Simulation summary

rhombohedral double perovskite Ba₂BiTaO₆ (external pressure of 6 GPa) was studied in DFT-r2SCAN (remark: doubtful), where its m_h* (harmonic average over directions) equals 0.395 m0.